DFT results

compound & symmetry & functional & remark & result \\
\hline
GePt3Sr4 & Pmm2, No. 25 & DFT (r2SCAN) & - & bare plasma frequency ωpl 2.81 eV; rms band velocity at the Fermi level 4.54 ×10⁵ m/s; ρ0λ product 32.4 ×10⁻¹⁶ Ω m²; lowest free-carrier plasma energy 1.36 eV; ħω_p (max) 3.94 eV; resistivity–mean free path product along the best axis 17.9 ×10⁻¹⁶ Ω m² \\
BiHgO2Br & P21/m & r²SCAN+rVV10 & - & nearest-neighbour Bi–O distance 2.13 Å; nearest-neighbour Hg–O distance 2.29 Å; nearest-neighbour Hg–Br distance 2.63 Å \\
natrochalcite-type Cu2H3O10RbSe2 & - & r²SCAN+U & - & nearest-neighbour H–O distance 0.97 Å; nearest-neighbour Se–O distance 1.62 Å; nearest-neighbour Cu–O distance 1.94 Å; nearest-neighbour Rb–O distance 2.84 Å \\
I3Mn2O5Sb3 & P-1, No. 2 & r²SCAN+U+rVV10 & - & highest spin moment in any atom-centred sphere 4.20 Bohr magnetons \\
CrO24P6W3 & P1, No. 1 & r²SCAN+U & - & Vzz at the Cr nucleus -0.51 ×10²¹ V/m²; chromium electric field gradient (EFG) asymmetry parameter 0.67; magnitude of CQ(Cr) 1.86 MHz; highest zero-field quadrupole resonance frequency of the Cr nuclei 0.997 MHz \\
K3Mg2NaSn2 & Pm, No. 6 & DFT (r2SCAN) & - & calculated lowest direct bandgap 0.52 eV; calculated energy gap including spin-orbit interaction 0.26 eV \\
Heusler Ni2HfAl & Fm-3m & DFT (r2SCAN) & - & atomic volume 13.8 Å³/atom \\
CCr2Mo & Cmcm, No. 63 & DFT (r2SCAN) & - & net magnetization 0.00 μB/atom \\
FeMgO4Ti & P4_1, No. 76 & r²SCAN+U & - & atomic volume 10.8 Å³/atom \\
BaIn3La2 & P4/mmm, No. 123 & DFT (r2SCAN) & - & formation energy per atom -0.59 eV/atom \\
CoFS & P2/m, No. 10 & DFT (r2SCAN) & - & K/G 1.87; vl 6.03 km s⁻¹; sound velocity vT (shear mode) 3.37 km s⁻¹; Debye sound velocity vD 3.75 km s⁻¹; θD 470 K; lower limit of lattice thermal conductivity 1.3 W/(m K) \\
MnPd3Cu & C2/c & DFT (r2SCAN) & - & Mn 3d projected DOS at the Fermi level (states/eV per Mn atom) 0.14; Pd 4d projected DOS at the Fermi level (states/eV per Pd atom) 0.27; Cu 3d projected DOS at the Fermi level (states/eV per Cu atom) 0.15 \\
Y5AlBi2 & Pbam & r²SCAN+rVV10 & - & n(Bi 6p) per atom summed over filled states 3.8; occupied Bi 6p band center relative to the Fermi level -3.07 eV \\
BaMg3 & Cmcm & DFT (r2SCAN) & metallic, and in good metals electrons carry most of the heat & K/G 2.22; vl 3.70 km s⁻¹; sound velocity vT (shear mode) 1.96 km s⁻¹; Debye sound velocity vD 2.19 km s⁻¹; θD 205 K; lower limit of lattice thermal conductivity 0.42 W/(m K) \\
Cr2O7Zn & P2_1, No. 4 & DFT (r2SCAN) & - & hole effective mass at 5 degrees from the crystallographic a direction 2.4 m0; m* of holes at 5° from the normal to (001) 9.5 m0; hole effective mass along b 13 m0 \\
Mg3O4Rb2 & C2/c, No. 15 & DFT (r2SCAN) & - & splitting of the top two valence bands 0.00 eV \\